r2SCAN predicts that an In atom (bonded to 6 O; to 7 O without the defect; 2.34 Å from the defect) at an O vacancy holding one H (charge +1; as H on metal; the missing O was bonded to 1 In and 2 Ga; nearest metals Ga at 1.8 Å, In at 2.3 Å, Zn at 2.8 Å, Zn at 2.8 Å and Zn at 3.1 Å) in In-Ga-Zn oxide (amorphous, 1:2:1 metal atomic ratio) (remark: such values missed their lab check, which had only other elements; a learned potential made the glass; the sign means little, as η is near 1) has a ¹¹⁵In quadrupole coupling C_Q (eQV_zz/h) of -123 MHz and an EFG tensor asymmetry of 0.90.
r²SCAN+rVV10 gives a surface W atom (bonded to 10 W, and to C and O of the adsorbate; 0.1 Å above the adsorbate-free surface's top heavy atom) beside the adsorbed product of the step Cu(acac)2 → Cu(acac)* + acac* on clean W(110) (surface coverage 0.88 nm⁻²) (remark: the product may have lower forms) a smallest bond length d(W–W) of 2.71 Å, a longest W-W bond distance of 3.27 Å, a surface–adsorbate W–C bond length of 2.17 Å and a surface–adsorbate W–O bond length of 2.35 Å.
PBEsol ΔSCF on r²SCAN+rVV10 geometries predicts that a surface Hf atom (bonded to 4 O and 2 H; 0.8 Å below the adsorbate-free surface's top heavy atom) beside reacted Si2H6 (split into H5Si2 (on Hf and O) and H (on Hf)) on clean m-HfO2(001) (surface coverage 0.95 nm⁻²) (remark: its lab check passed, but had no case like this; the surface is metastable, as it has a lower form; other products may be lower; less sure for a transition metal in a compound) has a Hf 4f7/2 relative binding energy (substrate line set to zero) of -0.16 eV.
r2SCAN predicts that an In atom (bonded to 5 O; 3.75 Å from the defect) at an O vacancy with one H 3.8 Å away (charge -1; as H on metal; the missing O was bonded to 3 In; the metals nearest to the vacant site are In at 1.8 Å, In at 1.9 Å, In at 2.2 Å, In at 3.5 Å and In at 3.5 Å) in In2O3 in the amorphous state (remark: such values missed their lab check, which had only other elements; a learned potential made the glass; it may ionize in a larger cell; metals trap two of the electrons, and in HSE06 such forms are almost never as stable as charge +1) has a ¹¹⁵In quadrupole coupling C_Q (eQV_zz/h) of -377 MHz and an EFG tensor asymmetry of 0.63.
r²SCAN on r²SCAN+rVV10 geometries predicts that a C atom (in C9H21O3Ti; bonded to 3 H and C; one of 6 alike) of the adsorbed product of the step Ti(OiPr)4 → Ti(OiPr)3* + OiPr* on clean TiN(100) surface (surface coverage 0.86 nm⁻²) (remark: not fully relaxed in its magnetic state; the product may have lower forms) has a ground-state QTAIM charge of C of 0.01 e and a spread of the C 1s initial-state shifts across like atoms (highest minus lowest) of 0.53 eV.
HSE06 on r²SCAN geometries predicts that a Zn atom (bonded to 4 O; 3.92 Å from the defect) at an O vacancy holding two H (charge 0; as two H on metals; the missing O was bonded to 2 In and 1 Zn; nearest metals Zn at 1.8 Å, In at 1.9 Å, In at 2.4 Å, In at 3.1 Å and Zn at 3.6 Å) in amorphous In-Zn oxide (In:Zn = 1:2) (remark: such values missed their lab check; a learned potential made the glass) has a nuclear quadrupole coupling constant C_Q of ⁶⁷Zn of 19.9 MHz.
rev-vdW-DF2 gives the reaction NiCp(NO)* → Ni(cyclo[CCHCHCHCH])(NO)* + H* on Al/Ni-terminated NiAl(110) precovered with 22.4 Ni per nm² (cell cross-section 0.94 nm^2) (remark: this method missed its lab check on clean surfaces' barriers; the surface itself rearranges; the layer rearranges into a higher form than its reference, and a lower one may exist; an adsorbed state may be short-lived) a reaction barrier measured from the adsorbed reactant of 0.88 eV.
PW6B95-D3(BJ)//ωB97X-D3(BJ) predicts that the protolytic elimination of HCl from GeH2Cl2 + H2 to form GeH3Cl in the gas phase has a molar reaction enthalpy Δ_rH at T = 298 K of 60.2 kJ/mol.
r²SCAN+rVV10 + harmonic transition-state theory on rescaled r²SCAN geometries and vibrations predicts that P interstitial migration in Ni2Si (dinickel silicide) in Pnma (stable site: P in place of Si, Si pushed out, slowest path, the [100] direction) (remark: not checked against measurements; the lowest interstitial has a host atom off its site, which may take a high barrier to reach; in the undisturbed crystal it would dissolve less, bind to vacancies more strongly and perhaps move faster; the small cell strains the saddle, raising its energy; most of the impurity would be trapped at vacancies, so a measured diffusivity would be lower; reaching this path from the most stable site may cost more) has a log10 of the diffusion coefficient in m²/s at 100 °C of -20.8, a log10 of the diffusion coefficient in m²/s at 400 °C of -14.5, a log10 of the diffusion coefficient in m²/s at 800 °C of -11.6, a diffusion activation energy Q (from the slope of the Arrhenius plot at 400 °C) of 1.04 eV and a log₁₀[D₀/(m² s⁻¹)] at 400 °C of -6.7.
PBEsol on r²SCAN+rVV10 geometries gives the Ga_Ti defect at a head-to-tail 90° (101) domain wall in tetragonal PbTiO3 (q = -1, defect site (0.5, 0.5, 0.5) in the nonpolar parent cell, 89 Å² of wall per defect) (remark: not checked against measurements; the periodic cell distorts the wall's potential step; uncorrected for its images' field, which can attract the wall) an E_bind (defect–wall, positive when attractive) of 0.075 eV and an absolute difference in defect energy between the two domains of 0.001 eV.
r²SCAN+rVV10 on rescaled r²SCAN geometries predicts that Br trapped at a vacancy of Al in IrAl in Pm-3m (Br next to 8 Ir and 6 Al, including the vacancy's formation, Br taken from Br2 gas, removed Al referred to the pure element) (remark: not checked against measurements; the real crystal is probably full of vacancies, unlike this ideal one) has a solution energy without ZPE correction of 6.94 eV and a ΔE_sol (with r2SCAN ZPE correction) of 6.96 eV.
ωB97M-V/SMD//B3LYP-D4 predicts that OH⁻-mediated Ti–O bond scission in the TiO2 model cluster Ti(OH)3-OTi(OH)3 in water (hydrolysis in 1 M etchant with 4 extra explicit solvent waters) (remark: this method missed its lab check; includes the metal's uptake of water; the metal may hold too few waters; forms with a further bridge, which can be much lower, were left out) has an electronic complexation energy (reactant complex minus separated reactants) of -138.5 kJ/mol, a relative electronic energy of the Ti–O cleavage transition state (separated reactants as zero) of -95.5 kJ/mol and a relative electronic energy of the product complex (separated reactants set to zero) of -109.3 kJ/mol.